First-principles data

## layered LiCoO2 (R-3m), +0.5% uniaxial strain along [0001]
PET-OMAD-S (machine-learned potential) results
strain-induced change in total energy: 0.125 meV/atom
tension-positive uniaxial stress: 1.062 GPa

## Co$_5$Cr$_2$Ge$_5$ (No. 63)
GGA-PBE results
lattice parameter a: 4.834 Å
b lattice parameter: 11.05 Å
unit-cell parameter c: 11.71 Å

## SiGe (No. 194)
GGA-PBE results
density of states N(E) averaged over approximately E$_F$ ± 0.2 eV: 0.368 states/eV per atom
mean carrier speed at the Fermi energy: 11.34 10⁵ m/s
modulus of rigidity (Hill average): 25.38 GPa
VRH Young's modulus: 68.13 GPa
energy relative to the Imm2 phase: 319.9 meV/atom

## AlNi$_3$Fe$_3$Sb (No. 38)
GGA-PBE results
density of states N(E) averaged over approximately E$_F$ ± 0.2 eV: 0.774 states/eV per atom
spin polarization ratio near the Fermi energy: -29.21 %
maximum site-projected spin moment: 2.029 Bohr magnetons

## Na3Ag2 (P4/mmm), +1.5% shear strain between [100] and [001]
PET-OMAD-S (machine-learned potential) results
strain-induced change in total energy: 0.197 meV/atom
σ$_{shear}$: 0.176 GPa

## ZrSnS$_4$ (No. 164)
PBE+D3(BJ) results
remark: without LO-TO splitting
highest phonon wavenumber at q = 0 (without LO–TO splitting): 354 cm^-1

## wurtzite AlSb, +1.5% (0001) biaxial strain
PBE+D3 results
electron band mass: 0.15 m_e
experiment: unstrained AlSb (F-43m): electron mass 0.39 m_e (300 K)

## ScTeCl, two-dimensional structure, under an in-plane biaxial strain of +3%
GGA-PBEsol results
strain-induced change in total energy: 11.65 meV/atom
average in-plane stress (tensile positive): 1.393 N/m

## chalcopyrite CdSiAs$_2$
GGA-PBE results
hole effective mass (harmonic mean over directions): 0.078 m_e

## Ag2Se (P212121), +0.75% biaxial strain in the (001) plane
r²SCAN results
longest center-to-vertex distance in the Ag coordination polyhedron: 3.449 Å
ε$_{zz}$ (z normal to the (001) plane): -1.279 %

## Pt4Pb7Sb (R3)
PET-MAD-S 1.6 (machine-learned potential) results
bulk modulus B: 76 GPa

## Sn$_2$PbSrO$_6$ (No. 25)
MACE-MPA-0 (machine-learned potential) results
bulk modulus B: 119 GPa